{"compound": "MoAu4", "space_group": "I4/m", "method": "r2SCAN-L", "electronic density of states near the Fermi level (within about 0.4 eV) [states/eV per atom]": 0.988}
{"compound": "Pd2B", "space_group": "Pnnm", "system": "Ni substituting for Pd, 25% Ni", "method": "HSE12s", "electronic density of states near the Fermi level (within about 0.4 eV) [states/eV per atom]": 0.211}
{"compound": "AlZnCu2Se4", "space_group": "I-42m", "system": "Si incorporated on the Al sublattice, 1 in 4", "method": "hybrid DFT (HSE06)", "electronic density of states near the Fermi level (within about 0.4 eV) [states/eV per atom]": 0.381}
{"compound": "Zn8AuMg3", "space_group": "Cm", "system": "neutral antisite Au on the Zn sublattice (site 3 of 4), 36-atom cell", "method": "r2SCAN-L", "electronic density of states near the Fermi level (within about 0.4 eV) [states/eV per atom]": 0.237}
{"compound": "Mo3TaSe8", "space_group": "Pmm2", "system": "Cl incorporated on the Se sublattice (site 3 of 4), 1 in 16", "method": "DFT (r2SCAN)", "electronic density of states near the Fermi level (within about 0.4 eV) [states/eV per atom]": 0.366}
{"compound": "TiHfN2", "space_group": "P-3m1", "system": "Ta incorporated on the Hf sublattice (site 2 of 2), 11.1% Ta", "method": "LDA (VWN)", "electronic density of states near the Fermi level (within about 0.4 eV) [states/eV per atom]": 0.377}
{"compound": "Pt2FeZr5", "space_group": "Pbam", "method": "hybrid DFT (HSE06)", "electronic density of states near the Fermi level (within about 0.4 eV) [states/eV per atom]": 0.624}
{"compound": "VW3S5Se3", "space_group": "Pm", "system": "neutral W monovacancy (site 3 of 3), 24-atom cell", "method": "rVV10", "electronic density of states near the Fermi level (within about 0.4 eV) [states/eV per atom]": 0.444}
{"compound": "Pt7Cu", "space_group": "Fm-3m", "system": "Al substituting for Pt (next to 12 Pt), 1 in 28", "method": "DFT (PBEsol)", "electronic density of states near the Fermi level (within about 0.4 eV) [states/eV per atom]": 1.050}
{"compound": "Ni3Mo4", "space_group": "Cmmm", "system": "Pb incorporated on the Mo sublattice (15-fold site), 1 in 16", "method": "DFT (r2SCAN)", "electronic density of states near the Fermi level (within about 0.4 eV) [states/eV per atom]": 1.078}
{"compound": "Au2Ag7", "space_group": "P-31m", "system": "Pt substituting for Ag (next to 10 Ag and 2 Au), 1 in 21", "method": "r2SCAN+SOC", "remark": "doubtful", "electronic density of states near the Fermi level (within about 0.4 eV) [states/eV per atom]": 0.247}
{"compound": "CuNiCo4", "space_group": "R3", "system": "neutral C interstitial, 24-atom cell", "method": "HISS", "remark": "doubtful: the cells may be in different spin or electronic states, so their differences needn't come from the stated change", "electronic density of states near the Fermi level (within about 0.4 eV) [states/eV per atom]": 0.167, "electron spin polarization in an energy window around EF [%]": 10.12, "M_tot per cell [μB]": 34.02, "maximum local spin moment [μB]": 2.255}
{"compound": "MoNiAs", "space_group": "P-62m", "method": "DFT (PBEsol)", "electronic density of states near the Fermi level (within about 0.4 eV) [states/eV per atom]": 0.711}
{"compound": "Nb3Ir", "space_group": "Pm-3n", "method": "optB88-vdW", "electronic density of states near the Fermi level (within about 0.4 eV) [states/eV per atom]": 0.785}
{"compound": "Ti2Mo3Si4", "space_group": "P21/c", "method": "DFT (LDA)", "electronic density of states near the Fermi level (within about 0.4 eV) [states/eV per atom]": 0.718}
{"compound": "Fe6GaSi", "space_group": "P4/mmm", "system": "Os substituting for Fe (site 2 of 3), 8.33% Os", "method": "DFT (r2SCAN)", "electronic density of states near the Fermi level (within about 0.4 eV) [states/eV per atom]": 0.728, "electron spin polarization in an energy window around EF [%]": -39.37, "M_tot per cell [μB]": 25.59, "maximum local spin moment [μB]": 2.610}